DFT results

Crystal  Space group  Method  Result
AcOs  Cmcm  PBE  enthalpy of formation 0.04 eV atom⁻¹
chalcopyrite-type CuPN2  -  HSE06  calculated VBM–CBM gap 3.33 eV
0.5-µm-thick AlGaIn2As3P layer doped at 1 × 10¹⁵ cm⁻³  -  VASP (mBJ)  VBD 24.4 V; common logarithm of the tunnelling current at the onset of breakdown -11.2 A/cm²; electron impact ionization threshold 2.91 eV; electron vd at breakdown 0.468 10⁷ cm/s
vaterite-type TmBO3  C2/c  r²SCAN  volumetric mass density 7.26 g/cm^3; decomposition energy (negative if stable) -56 meV per atom